DFT results

an isolated slab with 6 metal-atom layers built from bulk ferroelectric Pca21 HfO2 in the (001) orientation (P along c, 1 Cl⁻ added to the P+ surface and 1 H⁺ to the P− surface per 26 Å²) was studied in PBEsol on r2SCAN+rVV10 geometries (remark: not checked against measurements), where its E_surf (mean of both faces, relative to the crystal and free HCl at 0 K) equals 1.2 J/m², its ΔE vs. bulk m-phase (P21/c) and free HCl at 0 K equals 383.0 meV per cation and its energy of the uncleaved crystal above the bulk monoclinic phase (space group P21/c) equals 60.0 meV per cation. Within PBEsol on r2SCAN+rVV10 geometries, a T-phase (P42/nmc) ZrO2 (110) film with 6 layers of metal ions and vacuum on both sides (indexed in a 3.6 × 3.6 × 5.2 Å basis, double-sided H2O adsorption, 1 per side per 26 Å² cell) (remark: the same calculation in r2SCAN+rVV10 missed its lab check; it may have no barrier to the lower form; only metastable) is found to have an E_surf (mean of both faces, relative to the crystal and free H2O at 0 K) of 0.7 J/m² and an average adsorption energy E_ads per H2O molecule, referenced to the clean slab (negative if favourable) of -1.808 eV. Within PBEsol on r2SCAN+rVV10 geometries, a T-phase (P42/nmc) Hf0.5Zr0.5O2 (001) film with 6 layers of metal ions and vacuum on both sides (orientation given in the axes of a 3.6 × 3.6 × 5.2 Å cell, Hf planes alternating with Zr planes, 2 NH3 per surface, in-plane cell area 26 Å²) (remark: not checked against measurements; it may have no barrier to the lower form; only metastable) is found to have an E_surf (mean of both faces, relative to the crystal and free NH3 at 0 K) of 0.4 J/m², a ΔE vs. bulk m-phase (P21/c) and free NH3 at 0 K of 222.1 meV per cation and an average adsorption energy E_ads per NH3 molecule, referenced to the clean slab (negative if favourable) of -0.769 eV.